r²SCAN run on TaFeCo₂ [P4/mmm] finished: magnetization = 0.68 T, degree of spin polarisation at the Fermi energy = -93 %
r²SCAN run on spinel copper thiochromite finished: orbital-resolved DOS at EF for Cu 3d (eV⁻¹ per Cu atom) = 0.33, orbital-resolved DOS at EF for Cr 3d (eV⁻¹ per Cr atom) = 0.21, orbital-resolved DOS at EF for S 3p (eV⁻¹ per S atom) = 0.29
r²SCAN run on Li₃Ce₂TiSe₆ [C2/m] finished: me* = 4.20 mₑ
r2SCAN shifted to the HSE06 gap run on Rb₃Pu(AsO₄)₂ [C2/m] finished: static refractive index n(0) = 1.67, ε∞ = 2.77, refractive index at 589 nm = 1.68, long-wavelength Δn = 0.022, birefringence at a wavelength of 589 nm = 0.026, Abbe's number = 50
r²SCAN run on YTaN₂ [P6₃/mmc] finished: real dielectric function ε1(633 nm) = 14, dielectric loss factor ε″ at 633 nm wavelength = 19
r²SCAN run on Ag₂Cr₂PS₆ [C2/m] finished: average atomic basin volume of silver from Bader analysis = 23.5 Å³, average atomic basin volume of chromium from Bader analysis = 9.5 Å³, average atomic basin volume of phosphorus from Bader analysis = 11.0 Å³, average atomic basin volume of sulfur from Bader analysis = 22.9 Å³
r²SCAN run on Hf₅NbRu₆ [Immm] finished: ρλ along the worst axis = 20.0 ×10⁻¹⁶ Ω m²
r2SCAN+rVV10 run on CsRbTcI₆ [P312] finished: formation energy from the elements = -0.83 eV per atom
r2SCAN+U shifted to the HSE06 gap run on FeNb₂O₆ (iron(II) niobate) [P4₂/mnm] finished: refractive index for 589 nm light polarised normal to the c axis = 2.58, RI at 589 nm (along c) = 2.76
r²SCAN run on Na₂BO₂(OH) [Pnma] finished: bulk modulus B = 53 GPa
r2SCAN+rVV10 run on La₆Au₂PN [P2₁/c] finished: mean atoms-in-molecules (AIM) charge on La = 1.30 e, mean atoms-in-molecules (AIM) charge on Au = -2.08 e, mean atoms-in-molecules (AIM) charge on P = -1.82 e, mean atoms-in-molecules (AIM) charge on N = -1.84 e
r²SCAN run on BaC2O2N2 [R-3c] finished: occupation n_5p per Ba atom = 6.0, centre of gravity of the occupied Ba 5p states with respect to the top of the valence band = -10.31 eV, occupation n_2p per C atom = 1.8, centre of gravity of the occupied C 2p states with respect to the top of the valence band = -5.71 eV, occupation n_2p per O atom = 4.9, centre of gravity of the occupied O 2p states with respect to the top of the valence band = -2.54 eV